Q: What does DFT-r2SCAN give for Ba₆Zn₂Ta₃WO₁₈ in I4/mmm?
A: The calculated band-gap energy is 0.72 eV.

Q: What does DFT-r2SCAN give for RhSn₁₁Ge₃SbO₃₂ in Fmm2?
A: The enthalpy of formation is -1.76 eV per atom.

Q: What does DFT-r2SCAN give for a (100)-oriented Pr₂NiSn₆ surface in Cmmm (non-spin-polarized)?
A: The γ_surf is 0.86 J m-2.

Task: estimate the DFT-r2SCAN result for the (001) surface of BaTiN2 in Pbca (remark: on (001), next to Ti).
Answer: transition-state energy ETS for dissociative adsorption of H₂ (r²SCAN) -0.42 eV

Q: What does DFT-r2SCAN give for Hg₂CdZnS₄ in P4̄m2?
A: The average volume per atom is 24.1 Å³/atom.

Q: What does r2SCAN+rVV10 give for 2H-GeC?
A: The enthalpy of formation is 0.34 eV per atom.

Task: estimate the r2SCAN+U result for MgMnMo₂O₈ in C2/m.
Answer: bulk modulus B 61 GPa

Task: estimate the band alignment (HSE06, as a correction to r2SCAN+rVV10) result for a (100)-oriented CdAs₂ surface in I4₁22 (against: TiO2).
Answer: electron barrier height Φe from rutile-phase TiO₂ at the lowest-energy face calculated with HSE06 0.34 eV, VBO relative to rutile TiO₂ (HSE06, positive for a VBM below that of the rutile) -2.80 eV and lower of the electron and hole barriers from rutile TiO₂ at the HSE06 level -2.80 eV